DFT results

## WSi2 (tungsten disilicide), ledge along [1-10] on the (110)-oriented surface, C11b structure, unreconstructed, one layer high, from the vicinal (1 1 -1) surface with terraces 7.8 Å wide, third lowest-energy edge termination in PBEsol at midway chemical potentials, whose least coordinated atom is W with 5 neighbours, with 1 fewer Si atom per period than the crystal and its terraces would have
RPBE on rescaled PBEsol geometries results
remark: the same calculation in r2SCAN+rVV10 missed its lab check; the unreconstructed terrace may be unstable against steps
formation energy per step period at the center of the chemical potential range bounded by the pure elements: 1516 meV
step formation energy β per unit length (chemical potentials halfway between the elemental limits): 330.6 meV/Å
tungsten-rich step-edge formation energy per repeat (μ_W at its pure-element value): 1284 meV
silicon-rich step-edge formation energy per repeat (μ_Si at its pure-element value): 1747 meV

## NiAl (nickel monoaluminide) (space group No. 221), step (edge ∥ [011]) on the (100) surface (Al termination), unreconstructed, one layer high, from the vicinal (6 -1 1) surface with terraces 12.2 Å wide, third lowest-energy edge termination in PBEsol at midway chemical potentials, whose least coordinated atom is Al with 4 neighbours, with 1 more Al atom per period than the crystal and its terraces would have
LDA on rescaled PBEsol geometries results
remark: the same calculation in r2SCAN+rVV10 missed its lab check
formation energy per step period at the center of the chemical potential range bounded by the pure elements: 1277 meV
step formation energy β per unit length (chemical potentials halfway between the elemental limits): 318.3 meV/Å
nickel-rich step-edge formation energy per repeat (μ_Ni at its pure-element value): 1987 meV
aluminum-rich step-edge formation energy per repeat (μ_Al at its pure-element value): 568 meV